At the PBE level, ordered Si1.5Ge1.5N4 (Pm, No. 6) (-0.5% biaxial strain parallel to (001)) (remark: doubtful) shows a hole effective mass (harmonic mean over directions) of 1.361 m0.

At the PET-OMAD-S (machine-learned potential) level, AuZn3 (R-3m, No. 166) shows a lowest optical phonon frequency at Γ (imaginary shown as negative) of 44.16 cm⁻¹.

At the mBJ level, SnGe4Si (C2, No. 5) (remark: doubtful) shows a hole effective mass (harmonic mean over directions) of 0.320 m0.

According to LDA, O1-nickel(IV) oxide (-0.5% biaxial strain parallel to (0001)) has an average volume per atom of 8.9 Å³ per atom.

At the revPBE level, Hf3NbO8 (I-42m) shows an average volume per atom of 11.5 Å³ per atom.

At the LDA level, zinc-blende GaSb (F-43m) (+3% uniaxial strain along [111], other dimensions held) shows a lowest optical phonon frequency at Γ (imaginary shown as negative) of 217.5 cm⁻¹.

According to PBE, Y2C2N4O (C2/c, No. 15) (-0.5% biaxial strain parallel to (001)) has a d_max from C to its first coordination shell of 1.239 Å and a strain perpendicular to the (001) plane of 0.356 %.

At the HSE06@PBE level, B3PAs2 (Imm2) (+2.4% biaxial strain in the (100) plane, other dimensions held) shows a theoretical band-gap energy of 1.68 eV.